First-principles data

[r2SCAN molecular dynamics] bare cubic TaN(100), recoil ejection of N from the surface, kick along the outward normal to the N atom, which has 5 N-Ta bonds to the surface and is outermost, 0.77 nm² cell at 0 K, one trajectory after a recoil of 7.99 eV: m(N) within the atomic spheres at t = 5.21 fs = 0.01 μB, m(N) within the atomic spheres at t = 10.87 fs = 0.01 μB, m(N) within the atomic spheres at t = 16.46 fs = 0.07 μB, m(N) within the atomic spheres at t = 25.55 fs = 1.26 μB, m(N) within the atomic spheres at t = 38.98 fs = 1.63 μB, m(N) within the atomic spheres at t = 55.73 fs = 1.77 μB
[r2SCAN molecular dynamics] clean (100) surface of NbN, recoil ejection of N from the surface, PKA: outermost N with 5 N–Nb bonds to the surface, E_PKA = 7.93 eV, direction: outward normal, cell: 0.78 nm², temperature: 0 K, one trajectory: m(N) within the atomic spheres at t = 5.23 fs = 0.00 μB, m(N) within the atomic spheres at t = 10.97 fs = 0.00 μB, m(N) within the atomic spheres at t = 16.76 fs = 0.00 μB, m(N) within the atomic spheres at t = 26.43 fs = 1.32 μB, m(N) within the atomic spheres at t = 40.92 fs = 1.64 μB, m(N) within the atomic spheres at t = 57.76 fs = 1.77 μB